{"formula": "monoclinic BiAg3Se4(111) surface", "sg": "#12", "xc": "r²SCAN", "surface energy [J/m2]": 0.40}
{"formula": "orthorhombic AlAg3(021) surface", "sg": "#59", "xc": "r²SCAN", "surface energy [J/m2]": 0.90}
{"formula": "orthorhombic PtPb2O4(210) surface", "sg": "#55", "xc": "r2SCAN+rVV10", "surface energy [J/m2]": 0.65}
{"formula": "monoclinic GaMgGeN3(100) surface", "sg": "#9", "xc": "r²SCAN", "remark": "may be polar", "surface energy [J/m2]": 2.19}
{"formula": "triclinic Al2Zn3Ag4(12-1) surface", "sg": "#2", "xc": "r2SCAN+rVV10", "surface energy [J/m2]": 1.22}
{"formula": "cubic IrMoTi2(210) surface", "sg": "#225", "xc": "LDA", "surface energy [J/m2]": 3.17}
{"formula": "orthorhombic BiY3O7(110) surface", "sg": "#63", "xc": "r²SCAN", "remark": "may be polar", "surface energy [J/m2]": 1.11}
{"formula": "Mg8In7WF40", "sg": "C2", "case": "(100) surface", "xc": "r²SCAN", "remark": "perhaps lowered by a distortion", "surface energy [J/m2]": 0.73}
{"formula": "orthorhombic MoPt31S32(101) surface", "sg": "#44", "xc": "r²SCAN", "surface energy [J/m2]": 1.08}
{"formula": "W", "sg": "Pm-3n", "case": "(210) surface", "observed": "W (Im-3m): mean surface energy = 2.9 J/m² (crystal-vapour)", "xc": "r²SCAN", "surface energy [J/m2]": 3.71}
{"formula": "monoclinic InCu16La7O32(10-1) surface", "sg": "#5", "xc": "r²SCAN", "surface energy [J/m2]": 1.23}
{"formula": "KSbO3-type Ru3Bi3O11(100) surface", "xc": "r²SCAN", "surface energy [J/m2]": 0.87}
{"formula": "half-Heusler ScPtSb", "sg": "F-43m", "case": "(111) surface", "xc": "r²SCAN", "remark": "may be polar", "surface energy [J/m2]": 1.54}
{"formula": "Hf2ZnAl3", "sg": "R-3m", "case": "(11-23) surface", "xc": "r²SCAN", "surface energy [J/m2]": 1.95}
{"formula": "tetragonal CrTa2B2(211) surface", "sg": "#127", "case": "treated as non-magnetic", "xc": "r2SCAN+rVV10", "surface energy [J/m2]": 4.10}
{"formula": "WNi3", "sg": "I4/mmm", "case": "(001) surface, no spin", "xc": "r²SCAN", "surface energy [J/m2]": 3.02}
{"formula": "orthorhombic Ru2P(112) surface", "sg": "#62", "xc": "r²SCAN", "surface energy [J/m2]": 1.98}
{"formula": "orthorhombic Mo3Y2O12(001) surface", "sg": "#32", "xc": "r²SCAN", "surface energy [J/m2]": 0.59}
{"formula": "monoclinic Mo2InAgO8(010) surface", "sg": "#13", "xc": "r²SCAN", "surface energy [J/m2]": 0.40}
{"formula": "MgBeSn2As4", "sg": "I-42m", "case": "(112) surface", "xc": "r2SCAN+rVV10", "remark": "may be polar", "surface energy [J/m2]": 0.98}
{"formula": "cubic Pd3TlO4(110) surface", "sg": "#225", "xc": "r²SCAN", "surface energy [J/m2]": 1.27}
{"formula": "monoclinic Hf3ScS6(001) surface", "sg": "#12", "xc": "r2SCAN+rVV10", "surface energy [J/m2]": 0.74}
{"formula": "Ca2Pd2Sb", "sg": "Fdd2", "case": "(151) surface", "xc": "r²SCAN", "surface energy [J/m2]": 0.81}
{"formula": "cubic CuPd6Co(100) surface", "sg": "#225", "xc": "r²SCAN", "surface energy [J/m2]": 1.71}